{"compound": "Hf2WGa3", "space_group": "R-3m", "method": "PBEsol", "elastic Debye temperature θ_D [K]": 349.8}
{"compound": "Nb4CoIr3", "space_group": "Pm", "method": "MACE-MPA-0 (machine-learned potential)", "elastic Debye temperature θ_D [K]": 296.0}
{"compound": "SrAg2Te2", "space_group": "I4/mmm", "method": "LDA", "elastic Debye temperature θ_D [K]": 182.8}
{"compound": "Zr2Ta3Si4", "space_group": "P2_1/c", "method": "PBEsol", "elastic Debye temperature θ_D [K]": 465.5}